{"formula": "RuCoNiSi6", "sg": "I4mm", "xc": "optB86b-vdW", "remark": "doubtful: it includes the strain energy of another functional's geometry", "E_f [eV/atom]": -0.4}